Calculated properties

W on Si's site in 3C-SiC [F-43m] (3C polytype, charge 0, spin 1, about Td symmetry, nucleus: Si with 4 C at 1.87 to 1.89 Å, 3.12 Å from the atom with the most spin, mean of 12 alike) was studied in HSE06 (remark: the isotropic part lacks core polarization), where its A_iso(²⁹Si) equals -29.4 MHz and its anisotropic HF interaction constant b for ²⁹Si (defined by A∥ = a + 2b) equals -1.56 MHz.